Computed values

p(2×1)-O/Mo(110) (0.5 ML, threefold hollow), surface Mo atom (bonded to 2 O, H and 10 Mo; 1.1 Å below the adsorbate-free surface's top heavy atom) beside reacted HF (split into F (on Mo) and H (on Mo)), coverage 0.89 per nm²; r2SCAN+rVV10 (remark: other products may be lower); min. Mo-O bond distance 2.03 Å; longest Mo–O bond 2.05 Å; internuclear distance of the molybdenum-hydrogen bond 2.04 Å; shortest Mo–Mo bond length 2.67 Å; maximum Mo–Mo bond length 3.16 Å